cubic AuGaLi2 in F-43m, (110) slab, 8.7 Å thick film | AM05 | work function: 3.6 eV
orthorhombic Mo2Ti in Fmmm, (010) slab, 4.6 Å thick film | GGA-PBE | work function: 4.5 eV
monoclinic C5W6 in C2/m, (110) slab, 8.7 Å thick film | LDA | work function: 4.7 eV
PtPb4 in Ccce, (001) surface, 13.3 Å film | GGA-PBE | work function: 3.8 eV
trigonal tellurium, (0001) slab, 15.9 Å thick film | GGA-PBE | work function: 4.7 eV; vs experimental value: Te (hexagonal, P3121): work function = 4.95 eV
monoclinic Al3CoNi2 in P21/m, (010) slab, 8.0 Å thick film | GGA-PBEsol | work function: 4.9 eV
hcp silver, (11-20) slab, 4.4 Å thick film | rev-vdW-DF2 | work function: 4.6 eV; vs experimental value: Ag (Fm-3m): work function = 4.26 eV (pure bulk)
PdNi in C2/m, (001) surface, 13.0 Å film | GGA-PBEsol | work function: 5.1 eV
GeS2SeSnTe, 2D slab | GGA-PBE | work function: 5.2 eV
Co in Fm-3m, (111) surface, 18.3 Å film | GGA-PBE | work function: 5.0 eV; vs experimental value: Co (fcc, Fm-3m): work function = 5 eV
monoclinic MoSi6W2 in C2/m, (100) slab, 11.7 Å thick film | r²SCAN | work function: 4.5 eV
bcc potassium, (110) slab, 3.7 Å thick film | GGA-PBEsol (remark: doubtful: the k-mesh, or the interpolation on it, may be too coarse) | work function: 2.5 eV; vs experimental value: work function = 2.39 eV (single crystal, (110) face)
AlSb (aluminum antimonide), 2D slab | r²SCAN | work function: 4.1 eV
cubic HgPt3 in Pm-3m, (111) slab, 6.9 Å thick film | r²SCAN | work function: 5.2 eV
ScN (scandium nitride), thin film exposing the (001) face, about 9 Å thick, with yttrium in place of the outermost scandium | LDA | work function: 2.6 eV
InSbTe3, sheet | GGA-PBE (remark: doubtful) | work function: 4.9 eV
monoclinic In3Sn in Cm, (010) slab, 8.3 Å thick film | r2SCAN+D3(BJ)+SOC | work function: 4.2 eV
cubic AuSn2 in Fm-3m, (111) slab, 15.4 Å thick film | revPBE | work function: 3.9 eV
Mg5Pb in P-62m, (10-10) surface, 19.3 Å film | GGA-PBEsol | work function: 3.5 eV
B2 YIr in Pm-3m, (110) surface, 9.6 Å film | LDA | work function: 3.5 eV
CuPt-type AgPt, (10-10) slab, 4.1 Å thick film | GGA-PBE | work function: 5.1 eV
B2 HgLi, (110) slab, 9.2 Å thick film | WC | work function: 3.7 eV
Ti3CN2 in C2/m, (100) surface, 9.0 Å film | GGA-PBEsol | work function: 3.7 eV
epsilon-tantalum nitride in P-62m, (10-10) slab, 7.5 Å thick film | GGA-PBE | work function: 4.3 eV; vs experimental value: TaN (phase not stated): work function = 4.3 eV (film, approximate, gate metal)
hexagonal ordered Ta0.5Nb0.5C in P-6m2, (11-20) slab, 11.0 Å thick film | LDA | work function: 4.2 eV
D022 niobium trialuminide in I4/mmm, (100) slab, 7.7 Å thick film | rVV10+SOC | work function: 4.5 eV
HfOs2 in P63/mmc, (10-10) surface, 9.0 Å film | GGA-PBE | work function: 4.2 eV
tetragonal C2TaV in P4/mmm, (110) slab, 8.6 Å thick film | WC | work function: 3.9 eV
NiAs (nickel arsenide), thin film exposing the (10-10) face, about 9 Å thick, with bismuth in place of the outermost arsenic | GGA-PBEsol | work function: 4.1 eV
MnP-type nickel monosilicide in Pnma, (001) slab, 11.2 Å thick film | r²SCAN | work function: 4.5 eV; vs experimental value: NiSi (Pnma): work function = 4.84 eV
rhombohedral TlBiTe2 (thallium bismuth telluride) in R-3m, (10-10) slab, 4.0 Å thick film | GGA-PBE | work function: 4.8 eV
tetragonal As4Mo5 in I4/m, (110) slab, 13.5 Å thick film | GGA-PBEsol | work function: 4.2 eV